Simulation summary

When Ba₆PdAg₃ (P2₁/c, #14) is calculated with r2SCAN, the ⟨V_Bader⟩(Ba) is 38.4 Å³, the ⟨V_Bader⟩(Pd) is 43.2 Å³ and the ⟨V_Bader⟩(Ag) is 52.0 Å³.